Q: What does r²SCAN+rVV10 give for AcCCl (C2/m)?
A: The bandgap calculated with spin–orbit coupling (SOC) is 0.00 eV.

Task: estimate the r2SCAN result for Sr2Ni3RhSn4 (P-4m2).
Answer: DOS at E_F 0.64 per eV per atom